Simulation summary

Q: What does DFT-r2SCAN give for RhIr$_4$ (I4/m, #87)?
A: The Rh 4d partial density of states at the Fermi level per eV per Rh atom is 1.08 and the Ir 5d partial density of states at the Fermi level per eV per Ir atom is 0.91.

Task: estimate the r2SCAN+U result for MgZnNiMnTi$_4$O$_{12}$ (P1, #1).
Answer: VB1–VB2 splitting in the spin channel of the VBM 0.01 eV